Computed values

O on Ti(0001) under -3% strain / HSE06 (our DFT code, free layers: 2, k points: 12, layers: 4) / Ead of O at 1/4 ML coverage -6.37 eV / change in work function at a coverage of 1/4 monolayer -0.47 eV
Σ13(510) tungsten grain boundary with Si substituted at the spacious site and one C atom in interstitial void 1 / DFT-r2SCAN / excess volume ΔV/A 1.13 Å / specific resistance 1.266 fΩ m²
S-doped Mo Σ27(552) grain boundary (compact substitutional site) / DFT-r2SCAN / mean segregation energy ΔE_seg per point defect -2.66 eV / excess volume ΔV/A 0.651 Å
oxidative addition of the H3Si–Br bond to CF2 / CCSD(T) at the basis limit / E(TS) − E(separated reactants) for insertion 43.06 kJ mol⁻¹ / energy change of the reaction -91.76 kJ mol⁻¹
C-segregated Σ13(510) copper grain boundary (interstitial position 2) / LDA (SIESTA, on a learned potential's structure, single-ζ) / specific resistance 0.4 fΩ m²
O2 on the oxygen-precovered (111) surface of platinum (1/4 monolayer O) / the mean of r2SCAN and BEEF-vdW (remark: a saddle wasn't confirmed) / activation energy for O2 dissociation 0.55 eV / O2 dissociative adsorption energy E_ads -0.81 eV / work function Φ before O2 reaches the surface 5.94 eV
oxygen on Ru(0001) at +2% strain, after 30 L of O2 at 400 K / kinetic Monte Carlo on BEEF-vdW (VASP) / oxygen coverage 0.74 ML
Σ13(320) GB in iridium with a substitutional chlorine solute at the expanded site / DFT-r2SCAN / mean segregation energy ΔE_seg per point defect -3.27 eV / excess volume ΔV/A 1.21 Å
O/Zn(0001) / the mean of r2SCAN and BEEF-vdW / Ead of O at 1/4 ML coverage -1.78 eV / differential Ead of O (θ from 1/4 to 1/2 ML) -1.34 eV / differential O chemisorption energy (1/2 → 1 ML) 1.30 eV / change in work function at a coverage of 1/4 monolayer 1.45 eV / perpendicular O–substrate stretch at θ = 1/4 ML 417 cm-1 / surface–subsurface layer swap energy with adsorbed O 0.00 eV atom⁻¹
O–V–CH2 pathway for oxygen migration in a-SiO2 containing an oxygen vacancy (vanadium in place of Si⁴⁺, CH2 in place of O, around site 58, Si–O–Si angles of 127° and 158°) / DFT-HSE06 / diffusion barrier 0.44 eV
Si migration along the Si⁰–Si²⁺–O path at the Si(001)/SiO2 interface (model A, entry 7, Si–Si = 2.40 Å, ∠Si–O–Si = 136°) / HSE06 (CP2K, on relaxed structures, arrangements: 3) / defect formation energy E_form, taking the atom in crystalline silicon as the reference 3.30 eV
a-SiO2 model B O hop at site 1 (path O-Si⁴⁺-O, Si-O-Si 117°/130°) / r2SCAN (VASP, relaxed, force limit: 0.01) / energy difference for the hop (final minus initial) -0.08 eV
O/Pd(111) / the mean of r2SCAN and BEEF-vdW / Ead of O at 1/4 ML coverage -1.40 eV / differential Ead of O (θ from 1/4 to 1/2 ML) -0.63 eV / differential O chemisorption energy (1/2 → 1 ML) 0.65 eV / perpendicular O–substrate stretch at θ = 1/4 ML 450 cm-1 / surface–subsurface layer swap energy with adsorbed O 0.00 eV atom⁻¹
B for Si in plane 2 (site 2, with 1 Ti and 3 Si as neighbours) at a contact of amorphous Ti0.50Si0.50 on Si, sample 16 / DFT-r2SCAN / excess volume introduced by the dopant -12.9 Å3 / residual energy after dopant removal 0.00025 eV / absolute residual volume change after dopant removal 0.32 Å3
H3Si–NH2 bond insertion by SiCl2 / CCSD(T) at the basis limit / E(TS) − E(separated reactants) for insertion 7.76 kJ mol⁻¹ / energy change of the reaction -162.45 kJ mol⁻¹
oxygen on a monolayer of Ni on Cu on Co(0001) at +2% strain / RPA (VASP, free layers: 2, layers: 4) / Ead of O at 1/4 ML coverage -2.34 eV